Q: What does r²SCAN give for an O atom (bonded to 3 In and 1 Zn; 3.44 Å from the defect) at interstitial H (charge -1; as a hydroxyl; nearest metals In at 2.5 Å, Zn at 2.6 Å, In at 2.7 Å, In at 2.7 Å and In at 3.0 Å) in amorphous In-Ga-Zn-O (In:Ga:Zn = 4:1:1) (remark: not checked against measurements; a learned potential made the glass; it may ionize in a larger cell; metals trap two of the electrons, and in HSE06 such forms are almost never as stable as charge +1; without the cell's charged background, about 0.2 eV higher per unit of positive charge; with the core hole its sign may differ)?
A: The O 1s XPS binding energy shift (initial-state approximation) referenced to the mean of all O sites in the defect-free film is -0.19 eV and the initial-state ΔBE(O 1s) vs. the same atom without the defect is -0.12 eV.

Q: What does r²SCAN give for an O atom (bonded to 4 Zn; 3.73 Å from the defect) at interstitial H (charge +1; as a hydroxyl; nearest metals Zn at 2.4 Å, Zn at 2.5 Å, Zn at 2.5 Å, Zn at 2.6 Å and Zn at 2.7 Å) in non-crystalline In-Zn oxide of metal composition In:Zn = 1:5 (remark: not checked against measurements; a learned potential made the glass; includes a lasting rearrangement of the glass; without the cell's charged background, about 0.2 eV higher per unit of positive charge; with the core hole its sign may differ)?
A: The O 1s XPS binding energy shift (initial-state approximation) referenced to the mean of all O sites in the defect-free film is -0.08 eV and the initial-state ΔBE(O 1s) vs. the same atom without the defect is 0.03 eV.

Task: estimate the r²SCAN result for an O atom (bonded to 3 In and 1 Zn; 2.27 Å from the defect) at an O vacancy (charge +2; the missing O was bonded to 2 In, 1 Ga and 1 Zn; nearest metals Ga at 2.0 Å, Zn at 2.0 Å, In at 2.2 Å, In at 2.7 Å and In at 2.8 Å) in a-InGaZnO4 (low density, 5.53 g/cc) (remark: not checked against measurements; a learned potential made the glass; without the cell's charged background, about 0.2 eV higher per unit of positive charge; with the core hole its sign may differ).
Answer: O 1s XPS binding energy shift (initial-state approximation) referenced to the mean of all O sites in the defect-free film 0.47 eV and initial-state ΔBE(O 1s) vs. the same atom without the defect 0.74 eV

Q: What does r²SCAN give for an O atom (bonded to 1 In and 3 Zn; 3.11 Å from the defect) at interstitial H (charge -1; as H on metal; nearest metals Zn at 1.7 Å, In at 2.0 Å, In at 2.6 Å, Zn at 3.0 Å and Ga at 3.1 Å) in amorphous In-Ga-Zn-O (In:Ga:Zn = 1:2:1) (remark: not checked against measurements; a learned potential made the glass; usually not the lowest form at this charge; without the cell's charged background, about 0.2 eV higher per unit of positive charge; with the core hole its sign may differ)?
A: The O 1s XPS binding energy shift (initial-state approximation) referenced to the mean of all O sites in the defect-free film is 0.15 eV and the initial-state ΔBE(O 1s) vs. the same atom without the defect is 0.07 eV.

Q: What does r²SCAN give for an O atom (bonded to 3 In and 1 Ga; 3.51 Å from the defect) at an O vacancy holding one H (charge +1; as H on metal; the missing O was bonded to 1 In, 1 Ga and 2 Zn; nearest metals Ga at 1.8 Å, Zn at 2.0 Å, In at 2.1 Å, Zn at 2.7 Å and Zn at 3.0 Å) in amorphous In-Ga-Zn-O (In:Ga:Zn = 5:1:6) (remark: not checked against measurements; a learned potential made the glass; without the cell's charged background, about 0.2 eV higher per unit of positive charge; with the core hole its sign may differ)?
A: The O 1s XPS binding energy shift (initial-state approximation) referenced to the mean of all O sites in the defect-free film is 0.09 eV and the initial-state ΔBE(O 1s) vs. the same atom without the defect is 0.00 eV.

Q: What does r²SCAN give for an O atom (bonded to 3 In and 1 Zn; to 2 In and 1 Zn without the defect; 3.86 Å from the defect) at an O vacancy (charge 0; the missing O was bonded to 2 In and 1 Zn; nearest metals In at 1.7 Å, Zn at 1.7 Å, In at 1.8 Å, Zn at 3.4 Å and Zn at 3.5 Å) in non-crystalline In-Zn oxide of metal composition In:Zn = 1:1 (remark: not checked against measurements; a learned potential made the glass; with the core hole its sign may differ)?
A: The O 1s XPS binding energy shift (initial-state approximation) referenced to the mean of all O sites in the defect-free film is -0.22 eV and the initial-state ΔBE(O 1s) vs. the same atom without the defect is 0.13 eV.

Task: estimate the r²SCAN result for an O atom (bonded to 1 Ga and 2 Zn; 3.14 Å from the defect) at an O vacancy (charge 0; the missing O was bonded to 1 In, 2 Ga and 1 Zn; nearest metals Ga at 1.6 Å, Ga at 1.7 Å, Zn at 1.8 Å, In at 2.8 Å and Ga at 3.2 Å) in amorphous In-Ga-Zn-O (In:Ga:Zn = 1:3:6) (remark: not checked against measurements; a learned potential made the glass; with the core hole its sign may differ).
Answer: O 1s XPS binding energy shift (initial-state approximation) referenced to the mean of all O sites in the defect-free film -0.01 eV and initial-state ΔBE(O 1s) vs. the same atom without the defect 0.00 eV

Q: What does r²SCAN give for an O atom (bonded to 4 In; 3.29 Å from the defect) at interstitial H (charge -1; as a hydroxyl; nearest metals In at 2.6 Å, In at 2.6 Å, In at 3.2 Å, Ga at 3.3 Å and Zn at 3.7 Å) in amorphous In-Ga-Zn oxide (In:Ga:Zn = 3:1:1) (remark: not checked against measurements; a learned potential made the glass; metals trap two of the electrons, and in HSE06 such forms are almost never as stable as charge +1; without the cell's charged background, about 0.2 eV higher per unit of positive charge; with the core hole its sign may differ)?
A: The O 1s XPS binding energy shift (initial-state approximation) referenced to the mean of all O sites in the defect-free film is -0.19 eV and the initial-state ΔBE(O 1s) vs. the same atom without the defect is 0.02 eV.

Q: What does r²SCAN give for an O atom (bonded to 2 In and 2 Ga; to 1 In and 2 Ga without the defect; 3.30 Å from the defect) at an O vacancy (charge 0; the missing O was bonded to 2 In and 1 Ga; nearest metals In at 1.8 Å, In at 2.3 Å, Ga at 3.0 Å, Ga at 3.1 Å and Ga at 3.3 Å) in non-crystalline In-Ga oxide of metal composition In:Ga = 1:1 (remark: not checked against measurements; a learned potential made the glass; with the core hole its sign may differ)?
A: The O 1s XPS binding energy shift (initial-state approximation) referenced to the mean of all O sites in the defect-free film is -0.03 eV and the initial-state ΔBE(O 1s) vs. the same atom without the defect is 0.20 eV.

Task: estimate the r²SCAN result for an O atom (bonded to 3 In and 1 Ga; 3.36 Å from the defect) at interstitial H (charge -1; as a hydroxyl; nearest metals Zn at 2.5 Å, Ga at 2.6 Å, Zn at 2.6 Å, Zn at 2.6 Å and In at 2.7 Å) in amorphous In-Ga-Zn-O (In:Ga:Zn = 3:1:2) (remark: not checked against measurements; a learned potential made the glass; it may ionize in a larger cell; metals trap two of the electrons, and in HSE06 such forms are almost never as stable as charge +1; includes a lasting rearrangement of the glass; without the cell's charged background, about 0.2 eV higher per unit of positive charge; with the core hole its sign may differ).
Answer: O 1s XPS binding energy shift (initial-state approximation) referenced to the mean of all O sites in the defect-free film -0.14 eV and initial-state ΔBE(O 1s) vs. the same atom without the defect 0.01 eV

Task: estimate the r²SCAN result for an O atom (bonded to 3 In and 1 Zn; 3.58 Å from the defect) at interstitial H (charge +1; as a hydroxyl; nearest metals In at 2.5 Å, In at 2.6 Å, In at 2.7 Å, In at 2.9 Å and In at 3.1 Å) in amorphous In-Ga-Zn-O (In:Ga:Zn = 10:1:1) (remark: not checked against measurements; a learned potential made the glass; includes a lasting rearrangement of the glass; without the cell's charged background, about 0.2 eV higher per unit of positive charge; with the core hole its sign may differ).
Answer: O 1s XPS binding energy shift (initial-state approximation) referenced to the mean of all O sites in the defect-free film 0.32 eV and initial-state ΔBE(O 1s) vs. the same atom without the defect 0.34 eV

Q: What does r²SCAN give for an O atom (bonded to 1 Ga and 3 Zn; 3.25 Å from the defect) at an O vacancy holding one H (charge +1; as H on metal; the missing O was bonded to 1 In, 1 Ga and 2 Zn; nearest metals Ga at 1.9 Å, Zn at 2.0 Å, In at 2.5 Å, Zn at 2.6 Å and Zn at 3.3 Å) in amorphous In-Ga-Zn-O (In:Ga:Zn = 1:1:4) (remark: not checked against measurements; a learned potential made the glass; without the cell's charged background, about 0.2 eV higher per unit of positive charge; with the core hole its sign may differ)?
A: The O 1s XPS binding energy shift (initial-state approximation) referenced to the mean of all O sites in the defect-free film is 0.56 eV and the initial-state ΔBE(O 1s) vs. the same atom without the defect is 0.08 eV.